Relaxed structures from a DFT study of a Ge dangling bond (backed by two Si and one Ge) near the interface of SiO2 on relaxed Si0.75Ge0.25(001)

They can include metastable forms and reference structures, such as a clean host or a free molecule. Learned potentials proposed many of the starting structures, and made any amorphous part.

A reaction's end (FGe24H4O72Si112, net moment 1 μB), relaxed in r2SCAN:
213
Lattice="10.9898 0 0 0 10.9898 0 0.0872 0.6446 30.3031" pbc="T T T"
H 2.73 8.345 0.035
O 10.639 5.245 0.134
O 10.911 0.37 0.306
O 5.282 9.126 0.433
O 3.505 10.956 0.379
Ge 6.604 1.208 0.541
Ge 1.725 7.319 0.543
Si 4.69 4.707 0.701
Si 6.567 6.266 0.719
Si 0.949 1.536 0.836
Si 9.862 10.192 0.787
Si 9.505 4.365 0.894
Si 5.768 8.232 1.726
Si 2.734 0.403 1.797
Si 5.592 2.909 1.935
Si 2.873 5.699 1.886
Si 0.11 8.498 1.924
Si 8.201 0.209 2.05
Si 10.82 2.968 2.195
Si 8.204 5.665 2.257
Si 4.209 7.102 3.234
Si 1.538 9.828 3.234
Si 4.146 1.612 3.263
Si 1.444 4.337 3.266
Si 9.686 7.15 3.319
Si 6.939 9.669 3.273
Si 9.522 1.551 3.486
Si 6.926 4.159 3.466
Ge 5.502 0.118 4.602
Si 2.858 8.459 4.639
Ge 0.066 0.141 4.667
Si 2.799 2.97 4.657
Ge 5.503 5.649 4.681
Ge 0.052 5.699 4.668
Si 8.336 8.454 4.721
Si 8.272 2.91 4.885
Ge 6.866 1.49 6.134
Ge 1.438 1.585 6.068
Si 4.128 4.297 6.098
Si 9.681 4.321 6.122
Ge 6.946 7.046 6.076
Ge 1.458 7.099 6.063
Si 4.16 9.789 6.074
Si 9.68 9.789 6.114
Si 2.812 0.174 7.447
Si 5.54 8.441 7.436
Si 0.053 2.948 7.465
Si 5.497 2.926 7.468
Si 2.792 5.679 7.457
Si 8.31 5.67 7.48
Si 0.051 8.435 7.476
Si 8.311 11.142 7.482
Si 4.14 1.566 8.826
Si 9.664 1.57 8.807
Si 1.433 4.298 8.813
Si 6.93 4.272 8.803
Si 4.163 7.07 8.786
Si 9.651 7.067 8.825
Si 1.449 9.792 8.815
Si 6.927 9.777 8.808
Si 8.317 2.933 10.175
Si 2.805 2.956 10.181
Ge 11.008 5.644 10.19
Ge 5.523 5.662 10.161
Si 2.823 8.427 10.178
Si 8.283 8.44 10.176
Ge 0.053 11.169 10.194
Ge 5.542 11.166 10.19
Ge 1.454 1.605 11.612
Ge 6.955 1.589 11.609
Si 4.151 4.299 11.573
Si 9.641 4.266 11.6
Ge 1.444 7.032 11.578
Ge 6.913 7.064 11.583
Si 4.171 9.778 11.573
Si 9.637 9.783 11.55
Si 5.555 3.012 12.95
Si 8.278 5.648 12.937
Si 10.982 8.397 12.884
Si 2.855 11.17 12.935
Si 0.045 2.969 13.008
Si 2.79 5.615 12.983
Si 5.502 8.42 12.973
Si 8.341 11.159 12.963
Si 1.377 9.793 14.148
Si 4.249 1.584 14.273
Si 9.658 1.598 14.337
Si 9.67 6.974 14.267
Si 4.082 7.053 14.316
Si 6.987 9.73 14.269
Si 1.446 4.273 14.427
Si 6.866 4.411 14.363
Si 8.285 3.031 15.632
Si 2.639 8.42 15.571
Si 8.357 8.363 15.624
Ge 0.07 11.143 15.649
Ge 5.721 11.192 15.621
Si 2.83 2.811 15.72
Ge 0.07 5.729 15.81
Ge 5.458 5.82 15.805
Ge 3.769 10.192 16.631
Si 2.014 0.822 16.839
Si 10.102 9.341 16.858
Si 7.115 1.588 17.008
Si 0.87 7.709 16.977
Si 4.193 4.207 17.058
Si 6.907 7.26 17.124
Ge 9.738 4.157 17.182
H 10.738 3.088 17.642
O 8.348 0.965 17.925
O 7.508 6.139 18.134
O 6.419 8.479 18.133
O 3.184 4.898 18.178
F 3.946 7.359 18.169
Si 5.464 2.629 18.262
H 4.038 8.282 18.284
O 9.671 9.746 18.408
O 1.855 0.629 18.502
O 1.084 7.599 18.627
O 4.295 1.556 18.688
Si 8.716 5.433 18.939
Si 8.814 10.939 19.09
O 0.822 5.102 19.337
Si 2.864 1.492 19.438
Si 2.289 4.462 19.444
O 2.089 2.889 19.499
O 9.734 6.599 19.458
Si 6.465 9.074 19.637
O 6.099 3.137 19.664
Si 0.347 6.611 19.674
O 7.444 10.353 19.739
O 4.943 9.498 20.082
O 9.721 0.704 20.214
O 8.064 4.744 20.262
Si 6.609 4.212 20.737
O 6.989 7.99 20.736
O 2.948 4.88 20.849
O 5.513 5.397 20.824
O 3.176 1.024 20.942
O 3.742 7.353 20.959
O 0.753 6.934 21.197
Si 4.087 5.85 21.417
Si 4.175 8.843 21.375
Si 10.276 11.304 21.691
O 2.862 9.643 21.846
O 0.872 0.501 21.949
O 9.982 9.726 21.856
O 6.748 3.454 22.147
Si 2.45 11.191 22.12
Si 6.743 8.036 22.345
O 5.285 8.731 22.572
O 9.462 1.131 22.819
Si 0.451 6.646 22.753
O 6.832 6.544 22.933
O 4.042 5.771 23.027
O 10.941 5.15 23.125
O 7.847 8.913 23.11
O 10.141 7.499 23.152
Si 9.455 8.934 23.152
O 2.996 0.591 23.587
O 1.773 6.981 23.63
Si 6.349 3.097 23.666
O 4.992 2.244 23.76
Si 9.066 1.839 24.217
Si 3.113 6.301 24.246
O 7.498 2.157 24.268
O 9.913 3.183 24.362
Si 10.044 4.772 24.426
Si 7.048 5.881 24.397
O 6.218 4.491 24.489
O 8.607 5.506 24.519
O 9.887 9.591 24.526
Si 3.936 1.392 24.634
O 3.923 7.39 25.126
O 2.772 5.035 25.171
O 3.009 2.438 25.437
O 9.37 0.931 25.51
O 6.516 6.952 25.502
O 4.661 11.428 25.737
O 10.832 5.177 25.772
Si 10.064 10.506 25.803
O 0.666 10.677 26.018
Si 3.152 3.854 26.187
Si 5.141 7.514 26.194
O 5.223 9.054 26.689
O 4.611 4.036 26.859
Si 4.494 10.463 27.043
O 9.404 9.812 27.111
O 2.91 10.252 27.297
O 2.165 3.883 27.438
Si 10.574 5.125 27.357
Si 1.433 10.856 27.428
O 4.869 6.584 27.49
O 9.079 5.649 27.705
O 1.365 1.42 27.808
O 10.712 3.604 27.948
Si 5.144 5.062 27.988
O 0.667 6.142 28.026
O 6.712 4.7 28.116
Si 1.176 2.942 28.269
O 5.068 11.088 28.442
O 0.621 9.999 28.535
Si 10.051 9.52 28.562
Si 7.951 5.431 28.837
O 10.083 7.973 28.978
O 4.438 4.91 29.439
Si 0.313 6.966 29.38
O 7.376 6.812 29.508
H 7.407 2.385 29.614
O 9.234 10.322 29.699
O 1.54 3.029 29.833
O 8.566 4.481 30.016
Si 5.067 11.224 30.082

A reaction's end (FGe24H4O72Si112, net moment 1 μB), relaxed in r2SCAN:
213
Lattice="10.9898 0 0 0 10.9898 0 0.0872 0.6446 30.3031" pbc="T T T"
H 2.737 8.348 0.029
O 10.656 5.238 0.131
O 10.921 0.373 0.302
O 5.293 9.131 0.426
O 3.516 10.96 0.377
Ge 6.613 1.212 0.535
Ge 1.734 7.323 0.539
Si 4.698 4.709 0.702
Si 6.573 6.271 0.716
Si 0.96 1.539 0.826
Si 9.87 10.196 0.786
Si 9.513 4.369 0.889
Si 5.776 8.238 1.72
Si 2.744 0.408 1.794
Si 5.604 2.913 1.933
Si 2.882 5.705 1.884
Si 0.12 8.502 1.922
Si 8.209 0.215 2.047
Si 10.83 2.971 2.187
Si 8.215 5.672 2.251
Si 4.217 7.11 3.23
Si 1.549 9.833 3.233
Si 4.156 1.618 3.261
Si 1.452 4.342 3.261
Si 9.696 7.156 3.317
Si 6.947 9.675 3.269
Si 9.533 1.557 3.481
Si 6.938 4.165 3.462
Ge 5.511 0.124 4.599
Si 2.869 8.466 4.64
Ge 0.075 0.147 4.662
Si 2.809 2.977 4.652
Ge 0.061 5.705 4.666
Ge 5.513 5.656 4.675
Si 8.345 8.461 4.717
Si 8.284 2.916 4.882
Ge 6.877 1.497 6.131
Ge 1.448 1.591 6.062
Si 4.138 4.306 6.092
Si 9.692 4.327 6.121
Ge 1.468 7.104 6.061
Ge 6.955 7.053 6.071
Si 4.172 9.797 6.075
Si 9.689 9.796 6.109
Si 2.821 0.184 7.444
Si 5.554 8.449 7.435
Si 8.323 0.16 7.48
Si 5.507 2.936 7.463
Si 0.065 2.953 7.463
Si 2.803 5.686 7.456
Si 8.318 5.679 7.475
Si 0.06 8.443 7.471
Si 4.149 1.577 8.821
Si 9.675 1.578 8.807
Si 1.445 4.302 8.812
Si 6.938 4.282 8.799
Si 4.171 7.083 8.783
Si 9.66 7.076 8.82
Si 1.457 9.802 8.812
Si 6.946 9.784 8.81
Si 8.328 2.943 10.17
Si 2.818 2.962 10.187
Ge 5.532 5.678 10.154
Ge 11.016 5.651 10.178
Si 2.829 8.441 10.175
Si 8.305 8.448 10.185
Ge 0.065 11.176 10.199
Ge 5.553 11.177 10.177
Ge 1.459 1.61 11.624
Ge 6.964 1.594 11.595
Si 4.16 4.321 11.569
Si 9.653 4.28 11.591
Ge 1.449 7.039 11.566
Ge 6.922 7.075 11.58
Si 4.183 9.794 11.563
Si 9.663 9.793 11.57
Si 5.571 3.029 12.929
Si 8.291 5.661 12.93
Si 11.013 8.389 12.915
Si 0.05 2.986 13.01
Si 2.789 5.633 12.977
Si 5.511 8.441 12.962
Si 2.887 11.177 12.954
Si 8.343 11.166 12.961
Si 1.388 9.819 14.148
Si 4.272 1.632 14.265
Si 9.655 1.613 14.325
Si 6.891 4.407 14.345
Si 9.657 6.988 14.285
Si 4.082 7.082 14.288
Si 6.975 9.757 14.271
Si 1.442 4.305 14.427
Si 8.291 3.035 15.644
Si 8.328 8.383 15.633
Ge 0.071 11.156 15.628
Ge 5.703 11.221 15.614
Si 2.836 2.856 15.71
Ge 0.059 5.745 15.824
Ge 5.474 5.811 15.767
Si 2.958 8.162 16.078
Ge 3.77 10.268 16.678
Si 2 0.873 16.807
Si 10.083 9.371 16.837
Si 7.106 1.593 17.01
Si 0.822 7.745 16.991
Si 4.206 4.232 17.069
Si 6.879 7.253 17.132
Ge 9.746 4.159 17.192
F 3.699 7.354 17.324
H 10.752 3.094 17.645
O 8.34 0.974 17.927
O 7.509 6.122 18.114
O 3.243 4.899 18.246
O 6.336 8.42 18.164
H 4.026 10.021 18.159
Si 5.458 2.64 18.262
O 9.693 9.772 18.393
O 1.806 0.693 18.463
O 1.014 7.648 18.646
O 4.249 1.617 18.687
Si 8.706 5.426 18.944
Si 8.81 10.94 19.085
O 0.836 5.141 19.32
Si 2.82 1.514 19.432
O 2.047 2.911 19.544
Si 2.288 4.477 19.474
O 9.711 6.591 19.481
Si 6.441 9.057 19.649
O 6.098 3.124 19.67
Si 0.324 6.63 19.689
O 7.45 10.316 19.703
O 9.701 0.701 20.225
O 4.981 9.56 20.173
O 8.05 4.736 20.262
Si 6.603 4.196 20.746
O 6.976 7.974 20.748
O 5.498 5.371 20.841
O 3.125 0.984 20.915
O 2.92 4.889 20.895
O 3.76 7.351 20.862
O 0.732 6.938 21.215
Si 4.077 5.867 21.41
Si 4.167 8.825 21.377
Si 10.248 11.286 21.701
O 2.847 9.608 21.861
O 9.928 9.711 21.856
O 0.845 11.448 21.966
Si 2.427 11.158 22.114
O 6.762 3.433 22.151
Si 6.721 8.002 22.355
O 5.243 8.643 22.601
O 9.444 1.12 22.831
Si 0.418 6.644 22.767
O 6.86 6.507 22.928
O 4.037 5.855 23.021
O 10.911 5.144 23.127
O 7.805 8.901 23.131
O 10.1 7.487 23.162
Si 9.413 8.923 23.159
O 2.986 0.58 23.572
O 4.994 2.213 23.739
Si 6.345 3.078 23.665
O 1.735 6.979 23.654
Si 9.062 1.829 24.231
O 7.496 2.158 24.293
Si 3.092 6.321 24.252
O 9.922 3.165 24.375
Si 10.032 4.756 24.437
Si 7.032 5.855 24.4
O 6.185 4.474 24.48
O 9.864 9.586 24.524
Si 3.932 1.373 24.618
O 8.585 5.465 24.559
O 2.786 5.019 25.141
O 3.879 7.4 25.162
O 3.02 2.427 25.428
O 9.367 0.92 25.525
O 6.482 6.936 25.488
O 4.657 11.41 25.723
O 10.834 5.175 25.771
Si 10.057 10.492 25.806
O 0.661 10.652 26.014
Si 3.157 3.847 26.172
Si 5.122 7.51 26.2
O 5.222 9.048 26.698
O 4.607 4.034 26.862
Si 4.493 10.46 27.039
O 9.402 9.796 27.116
O 2.909 10.256 27.3
O 2.156 3.879 27.413
Si 10.576 5.129 27.356
Si 1.429 10.851 27.422
O 4.865 6.581 27.501
O 9.082 5.657 27.705
O 1.346 1.417 27.789
O 10.711 3.611 27.956
Si 5.143 5.058 27.99
O 0.671 6.149 28.02
O 6.713 4.702 28.115
Si 1.174 2.94 28.256
O 5.071 11.094 28.435
O 0.621 9.997 28.536
Si 10.052 9.516 28.567
Si 7.953 5.435 28.834
O 10.085 7.971 28.993
O 4.442 4.902 29.443
Si 0.322 6.966 29.38
O 7.378 6.816 29.504
H 7.419 2.391 29.611
O 9.238 10.324 29.702
O 1.555 3.021 29.818
O 8.57 4.488 30.015
Si 5.075 11.229 30.074

A reaction's end (FGe24H4O72Si112, net moment 1 μB), relaxed in r2SCAN:
213
Lattice="10.9898 0 0 0 10.9898 0 0.0872 0.6446 30.3031" pbc="T T T"
H 2.732 8.354 0.036
O 10.636 5.26 0.134
O 10.916 0.384 0.3
O 5.289 9.133 0.423
O 3.507 10.959 0.382
Ge 6.603 1.218 0.538
Ge 1.727 7.328 0.541
Si 4.693 4.719 0.7
Si 6.574 6.274 0.718
Si 0.957 1.543 0.838
Si 9.863 10.204 0.772
Si 9.508 4.373 0.895
Si 5.771 8.241 1.719
Si 2.737 0.406 1.8
Si 5.591 2.917 1.932
Si 2.875 5.708 1.884
Si 0.107 8.507 1.916
Si 8.202 0.216 2.041
Si 10.823 2.975 2.194
Si 8.206 5.67 2.259
Si 4.21 7.111 3.23
Si 1.536 9.831 3.232
Si 4.147 1.619 3.262
Si 1.446 4.345 3.264
Si 9.687 7.159 3.316
Si 6.941 9.677 3.267
Si 9.522 1.556 3.48
Si 6.925 4.165 3.465
Ge 5.502 0.124 4.599
Si 2.857 8.463 4.637
Ge 0.064 0.146 4.663
Si 2.799 2.976 4.655
Ge 0.052 5.706 4.665
Ge 5.501 5.655 4.679
Si 8.335 8.46 4.718
Si 8.271 2.913 4.881
Ge 6.866 1.494 6.132
Ge 1.436 1.589 6.064
Si 4.126 4.303 6.096
Si 9.68 4.325 6.117
Ge 1.458 7.103 6.061
Ge 6.943 7.052 6.073
Si 4.159 9.794 6.071
Si 9.678 9.794 6.111
Si 2.808 0.178 7.443
Si 5.536 8.445 7.434
Si 5.494 2.929 7.465
Si 0.05 2.951 7.461
Si 2.789 5.683 7.457
Si 8.306 5.673 7.474
Si 0.049 8.438 7.472
Si 8.309 11.146 7.48
Si 4.136 1.567 8.822
Si 9.661 1.573 8.807
Si 1.43 4.298 8.81
Si 6.926 4.276 8.799
Si 4.157 7.077 8.787
Si 9.648 7.068 8.819
Si 1.446 9.795 8.812
Si 6.925 9.78 8.805
Si 8.31 2.936 10.172
Si 2.8 2.953 10.179
Ge 11.003 5.644 10.183
Ge 5.515 5.664 10.157
Si 2.816 8.435 10.181
Si 8.279 8.438 10.172
Ge 0.048 11.168 10.192
Ge 5.537 11.166 10.185
Si 9.631 9.779 11.548
Ge 1.453 1.597 11.612
Ge 6.946 1.59 11.603
Si 4.144 4.299 11.569
Si 9.637 4.269 11.594
Ge 1.432 7.034 11.574
Ge 6.904 7.066 11.578
Si 4.169 9.783 11.579
Si 5.544 3.009 12.948
Si 8.268 5.65 12.928
Si 10.974 8.396 12.89
Si 2.858 11.175 12.948
Si 0.037 2.962 12.995
Si 2.781 5.618 12.972
Si 5.497 8.418 12.977
Si 8.325 11.151 12.952
Si 1.389 9.778 14.15
Si 4.248 1.598 14.294
Si 9.648 1.583 14.313
Si 4.077 7.042 14.315
Si 9.636 6.984 14.271
Si 6.969 9.738 14.276
Si 1.438 4.271 14.406
Si 6.865 4.406 14.352
Si 8.27 3.005 15.609
Si 2.652 8.411 15.589
Si 8.324 8.372 15.647
Ge 0.071 11.139 15.617
Ge 5.691 11.178 15.642
Si 2.818 2.84 15.727
Ge 11.023 5.698 15.778
Ge 5.456 5.803 15.798
Ge 3.753 10.171 16.707
Si 1.996 0.848 16.814
Si 10.113 9.339 16.833
Si 0.841 7.662 16.919
Si 7.115 1.575 17.009
Si 4.192 4.221 17.09
Si 6.866 7.257 17.146
Ge 9.728 4.115 17.152
H 10.742 3.06 17.61
O 8.376 0.959 17.896
O 7.505 6.115 18.108
O 3.272 5.057 18.214
O 6.295 8.397 18.195
Si 5.439 2.58 18.277
O 9.748 9.757 18.393
O 1.763 0.79 18.46
O 4.32 1.431 18.646
O 1.063 7.521 18.603
Si 8.691 5.369 18.903
Si 8.854 10.934 19.06
H 1.946 8.642 19.16
O 0.855 5.042 19.318
Si 2.89 1.463 19.413
O 9.722 6.515 19.446
F 2.503 9.381 19.403
O 2.327 2.951 19.501
Si 2.375 4.522 19.457
O 5.997 3.088 19.713
Si 0.324 6.522 19.672
Si 6.462 9.072 19.666
O 7.492 10.311 19.666
O 9.732 0.71 20.198
O 8.032 4.658 20.206
O 5.035 9.62 20.215
Si 6.58 4.174 20.739
O 5.521 5.39 20.829
O 7.023 7.994 20.759
O 3.141 0.951 20.909
O 2.932 4.982 20.89
O 3.815 7.398 20.892
O 0.74 6.901 21.174
Si 4.119 5.911 21.427
Si 4.204 8.881 21.406
Si 10.267 11.293 21.679
O 9.938 9.72 21.828
O 2.921 9.63 22.022
O 0.86 11.445 21.959
Si 2.443 11.173 22.14
O 6.758 3.448 22.158
Si 6.763 8.02 22.366
O 5.297 8.667 22.618
Si 0.453 6.64 22.745
O 9.454 1.132 22.799
O 6.889 6.516 22.925
O 4.082 5.855 23.038
O 10.945 5.149 23.134
O 10.146 7.498 23.127
Si 9.46 8.934 23.147
O 7.853 8.901 23.157
O 2.953 0.678 23.587
O 1.777 6.992 23.609
Si 6.353 3.095 23.677
O 4.978 2.278 23.77
Si 9.057 1.831 24.201
Si 3.12 6.34 24.249
O 7.484 2.125 24.267
O 9.882 3.188 24.343
Si 10.049 4.77 24.438
Si 7.069 5.884 24.405
O 6.252 4.488 24.503
O 9.954 9.6 24.498
Si 3.917 1.428 24.64
O 8.631 5.533 24.567
O 2.779 5.058 25.153
O 3.897 7.424 25.16
O 9.379 0.925 25.491
O 3.004 2.469 25.463
O 6.503 6.965 25.483
O 4.644 11.449 25.73
O 10.856 5.143 25.782
Si 10.093 10.512 25.785
O 0.688 10.709 26.02
Si 3.153 3.891 26.191
Si 5.145 7.541 26.195
O 5.246 9.083 26.682
O 4.614 4.081 26.852
Si 4.5 10.482 27.037
O 9.428 9.808 27.087
O 2.921 10.25 27.305
O 2.173 3.919 27.45
Si 10.587 5.118 27.366
Si 1.452 10.873 27.433
O 4.893 6.62 27.503
O 9.091 5.646 27.708
O 1.408 1.436 27.821
O 10.729 3.604 27.973
Si 5.153 5.093 27.989
O 0.672 6.15 28.027
O 6.717 4.714 28.118
Si 1.202 2.957 28.281
O 5.072 11.111 28.438
Si 10.061 9.532 28.547
O 0.628 10.018 28.533
Si 7.96 5.436 28.839
O 10.091 7.987 28.971
O 4.441 4.931 29.436
Si 0.316 6.977 29.378
O 7.39 6.819 29.511
H 7.403 2.397 29.611
O 9.24 10.339 29.679
O 1.566 3.041 29.846
O 8.57 4.485 30.019
Si 5.068 11.234 30.078

A reaction's end (FGe24H4O72Si112, net moment 1 μB), relaxed in r2SCAN:
213
Lattice="10.9898 0 0 0 10.9898 0 0.0872 0.6446 30.3031" pbc="T T T"
H 2.739 8.357 0.034
O 10.651 5.252 0.143
O 10.919 0.39 0.295
O 5.292 9.137 0.418
O 3.512 10.964 0.374
Ge 6.606 1.221 0.532
Ge 1.734 7.332 0.542
Si 4.695 4.714 0.697
Si 6.573 6.276 0.711
Si 0.96 1.551 0.83
Si 9.869 10.209 0.769
Si 9.511 4.374 0.895
Si 5.773 8.243 1.713
Si 2.742 0.412 1.791
Si 5.598 2.919 1.932
Si 2.879 5.71 1.881
Si 0.113 8.513 1.914
Si 8.206 0.221 2.036
Si 10.826 2.977 2.192
Si 8.208 5.677 2.252
Si 4.214 7.115 3.224
Si 1.541 9.84 3.228
Si 4.15 1.623 3.259
Si 1.448 4.35 3.26
Si 9.689 7.165 3.311
Si 6.943 9.682 3.261
Si 9.524 1.56 3.477
Si 6.931 4.171 3.462
Ge 5.506 0.129 4.595
Si 2.862 8.47 4.631
Ge 0.067 0.153 4.658
Si 2.802 2.983 4.65
Ge 0.054 5.713 4.661
Ge 5.505 5.663 4.672
Si 8.338 8.468 4.713
Si 8.276 2.92 4.878
Ge 6.869 1.503 6.128
Ge 1.437 1.598 6.057
Si 4.129 4.314 6.089
Si 9.683 4.333 6.114
Ge 1.46 7.113 6.055
Ge 6.945 7.06 6.067
Si 4.162 9.801 6.067
Si 9.68 9.804 6.105
Si 2.808 0.187 7.434
Si 5.541 8.453 7.432
Si 8.313 0.166 7.476
Si 5.497 2.942 7.457
Si 0.054 2.96 7.459
Si 2.793 5.694 7.451
Si 8.308 5.684 7.468
Si 0.051 8.45 7.465
Si 4.136 1.58 8.807
Si 9.664 1.584 8.805
Si 1.434 4.309 8.805
Si 6.927 4.289 8.793
Si 4.159 7.088 8.784
Si 9.65 7.082 8.809
Si 1.444 9.81 8.807
Si 6.931 9.791 8.803
Si 2.805 2.962 10.172
Si 8.312 2.95 10.166
Ge 5.519 5.678 10.155
Ge 11.004 5.659 10.169
Si 2.815 8.452 10.173
Si 8.291 8.451 10.171
Ge 0.049 11.18 10.198
Ge 5.536 11.184 10.168
Ge 1.45 1.616 11.615
Ge 6.942 1.602 11.589
Si 4.149 4.306 11.562
Si 9.638 4.291 11.582
Ge 1.432 7.049 11.558
Ge 6.911 7.083 11.571
Si 4.171 9.805 11.562
Si 9.639 9.792 11.562
Si 5.556 3.024 12.944
Si 2.775 5.629 12.947
Si 8.275 5.669 12.925
Si 10.988 8.395 12.906
Si 8.308 11.163 12.948
Si 11.024 2.991 12.99
Si 5.503 8.451 12.953
Si 2.874 11.192 12.951
Si 1.362 9.834 14.127
Si 4.258 1.628 14.296
Si 9.623 1.617 14.287
Si 9.628 7.001 14.286
Si 4.095 7.051 14.251
Si 6.947 9.766 14.289
Si 1.422 4.319 14.398
Si 6.879 4.419 14.35
Si 8.28 3.031 15.613
Ge 11.017 11.165 15.584
Si 2.813 2.895 15.697
Si 8.307 8.397 15.65
Ge 5.687 11.211 15.686
Ge 11.024 5.743 15.8
Ge 5.468 5.832 15.767
Si 2.879 8.139 15.952
Ge 3.641 10.259 16.613
Si 1.912 0.945 16.764
Si 10.093 9.375 16.823
Si 7.12 1.621 17.027
Si 0.81 7.718 16.983
Si 4.191 4.262 17.066
H 3.611 7.437 17.084
Ge 9.739 4.144 17.155
Si 6.858 7.282 17.166
H 10.75 3.084 17.608
O 8.363 1.008 17.934
O 7.507 6.124 18.104
O 3.262 5.04 18.211
O 6.31 8.416 18.233
Si 5.425 2.629 18.257
F 3.642 9.848 18.337
O 1.736 0.783 18.411
O 9.742 9.805 18.378
O 4.274 1.501 18.573
O 0.999 7.597 18.631
Si 8.693 5.386 18.913
Si 8.856 10.964 19.076
O 0.852 5.091 19.313
Si 2.859 1.475 19.364
Si 2.349 4.523 19.447
O 2.249 2.949 19.485
O 9.706 6.522 19.492
O 5.944 3.103 19.719
Si 0.32 6.576 19.681
Si 6.486 9.081 19.709
O 7.515 10.32 19.695
O 9.743 0.725 20.217
O 8.019 4.636 20.186
O 5.102 9.647 20.33
Si 6.57 4.174 20.737
O 5.533 5.406 20.844
O 7.041 7.993 20.797
O 3.123 0.945 20.853
O 2.945 4.963 20.872
O 3.829 7.405 20.863
O 0.739 6.9 21.2
Si 4.114 5.914 21.408
Si 4.23 8.859 21.441
Si 10.269 11.292 21.695
O 9.926 9.721 21.843
O 2.893 9.614 21.921
O 0.864 11.439 21.96
O 6.759 3.438 22.15
Si 2.449 11.165 22.096
Si 6.766 8.006 22.401
O 5.28 8.609 22.68
O 9.468 1.135 22.821
Si 0.431 6.629 22.758
O 6.921 6.5 22.945
O 4.061 5.873 23.019
O 10.923 5.134 23.141
O 10.114 7.481 23.134
O 7.842 8.909 23.19
Si 9.45 8.927 23.159
O 2.994 0.635 23.544
O 1.748 6.976 23.64
Si 6.357 3.088 23.669
O 5.002 2.237 23.757
Si 9.074 1.827 24.226
Si 3.107 6.326 24.247
O 7.51 2.159 24.279
O 9.936 3.159 24.401
Si 7.063 5.856 24.421
O 6.213 4.479 24.492
Si 10.054 4.749 24.458
O 9.972 9.583 24.505
Si 3.933 1.392 24.618
O 8.614 5.467 24.6
O 2.798 5.022 25.134
O 3.884 7.403 25.169
O 3.019 2.434 25.441
O 9.356 0.896 25.507
O 6.494 6.94 25.496
O 4.648 11.411 25.715
O 10.866 5.166 25.787
Si 10.091 10.493 25.794
O 0.684 10.707 26.028
Si 3.165 3.857 26.174
Si 5.132 7.516 26.202
O 5.236 9.056 26.696
O 4.618 4.044 26.856
Si 4.5 10.463 27.035
O 9.431 9.78 27.093
O 2.92 10.245 27.31
O 2.172 3.897 27.423
Si 10.594 5.125 27.369
Si 1.45 10.866 27.439
O 4.875 6.591 27.506
O 9.097 5.652 27.71
O 1.401 1.427 27.832
O 10.73 3.607 27.969
Si 5.152 5.066 27.987
O 0.681 6.149 28.037
O 6.722 4.707 28.113
Si 1.201 2.953 28.274
O 5.076 11.105 28.429
O 0.63 10.005 28.538
Si 10.063 9.52 28.555
Si 7.961 5.437 28.835
O 10.091 7.979 28.993
O 4.447 4.904 29.439
Si 0.324 6.973 29.389
O 7.385 6.819 29.503
H 7.409 2.403 29.607
O 9.243 10.339 29.68
O 1.568 3.05 29.838
O 8.573 4.49 30.018
Si 5.072 11.236 30.068
